When Ag₃VS₄ in C2/c is calculated with DFT-HSE06, the calculated E_g (direct) is 1.60 eV and the calculated E_gap with SO coupling is 1.22 eV. We ran DFT-HSE06 on SrMnCr₂O₈ in P3̄m1 and found that its calculated E_g (direct) is 2.66 eV.